First-principles data

ZnSc$_{4}$N$_{3}$ in No. 194 was studied in DFT-r2SCAN, where its 3d-projected electron count per Zn site in the occupied bands equals 10, its zinc 3d band centre (filled states only, Fermi level at zero) equals -6.89 eV, its 3d-projected electron count per Sc site in the occupied bands equals 1.6, its scandium 3d band centre (filled states only, Fermi level at zero) equals -3.04 eV, its 2p-projected electron count per N site in the occupied bands equals 4.3 and its nitrogen 2p band centre (filled states only, Fermi level at zero) equals -3.86 eV.
MnFe$_{4}$Ni$_{15}$ in No. 123 was studied in DFT-r2SCAN, where its μ_Mn equals 3.57 Bohr magnetons.
Within DFT-HSE06, FeGeSbO$_{6}$ in No. 102 is found to have a theoretical band gap of 3.50 eV.
MnCo$_{2}$Sn$_{3}$ in No. 65 was studied in DFT-r2SCAN, where its (ρλ)_max (worst transport axis) equals 79.5 ×10⁻¹⁶ Ω m².
RbKPdCl$_{4}$ in No. 47 was studied in r2SCAN+rVV10, where its formation energy equals -1.66 eV atom⁻¹.
NiAl$_{2}$TeO$_{6}$ in No. 15 was studied in r2SCAN+U, where its m*$_{h}$ (23° off [101]) equals 2.1 m_0, its b-axis hole mass m$_{h}$,b equals 7.2 m_0 and its m*$_{h}$ (11° off [10$\bar{1}$]) equals 8.7 m_0.
Within DFT-r2SCAN, Sc$_{4}$AgAl$_{3}$ in No. 139 is found to have a mean Bader effective charge Q$_{B}$ of Sc of 1.38 e, a mean Bader effective charge Q$_{B}$ of Ag of -1.43 e and a mean Bader effective charge Q$_{B}$ of Al of -1.36 e.
Within r2SCAN+rVV10, C17H18BrO2P in P-1 is found to have a formation energy of -0.14 eV atom⁻¹.
Sc$_{2}$ZnGa$_{2}$ in No. 127 was studied in DFT-r2SCAN, where its avg. Bader vol. (Sc) equals 12.4 Å3, its avg. Bader vol. (Zn) equals 20.9 Å3 and its avg. Bader vol. (Ga) equals 22.9 Å3.
Within r2SCAN+rVV10, C$_{2}$H$_{2}$CdIN$_{3}$S in No. 60 is found to have an avg. Bader vol. (Cd) of 18.4 Å3, an avg. Bader vol. (C) of 8.0 Å3, an avg. Bader vol. (N) of 13.4 Å3, an avg. Bader vol. (H) of 4.6 Å3, an avg. Bader vol. (S) of 28.8 Å3 and an avg. Bader vol. (I) of 48.0 Å3.
La$_{3}$Pt$_{4}$Sn$_{4}$ in No. 71 was studied in DFT-r2SCAN, where its electronic density of states N(E$_{F}$) with SO coupling equals 0.57 per eV per atom.
Cu$_{8}$ZnGe$_{2}$ in No. 71 was studied in DFT-r2SCAN, where its mean Bader effective charge Q$_{B}$ of Cu equals 0.01 e, its mean Bader effective charge Q$_{B}$ of Zn equals 0.21 e and its mean Bader effective charge Q$_{B}$ of Ge equals -0.13 e.